Simulation summary

Q: What does r2SCAN molecular dynamics give for the recoil ejection of MoO from the surface of monolayer of MoS2, then modified (S replaced by O: 2.9 per nm²) (kick along the outward normal to the group MoO as a whole with ligands that it shared with its neighbours, which has 4 Mo-S, 1 Mo-O and 2 O-Mo bonds to the surface and whose Mo lies 1.66 Å below the highest atom, 1.40 nm² cell at 0 K, one trajectory after a recoil of 19.29 eV)?
A: The maximum pull-back force F_max(MoO) is 12.25 eV/Å, the MoO rise at max. force is 0.690 Å, the angle between the MoO2 velocity and the surface normal at the moment of escape is 27 °, the E∥ of MoO2 as it clears the surface is 0.29 eV, the kinetic energy of the MoO2 group about its centre of mass as it comes free is 1.27 eV and the E_kin of the slab at the instant the ejected MoO2 clears the surface is 1.93 eV.

Task: estimate the HSE06 result for Si on Zn's site next to a vacancy of Zn in wurtzite ZnO [P63mc] (charge +1, spin 1/2, about C1 symmetry, nucleus: O with 3 Zn at 2.00 to 2.01 Å, with the most spin).
Answer: smallest-magnitude principal value of the ¹⁷O hyperfine tensor 71.3 MHz, ¹⁷O principal hyperfine coupling constant (middle by magnitude) 71.5 MHz, ¹⁷O HFC principal value Aii (greatest in magnitude) -309 MHz and core contribution to the ¹⁷O Fermi contact term 109 MHz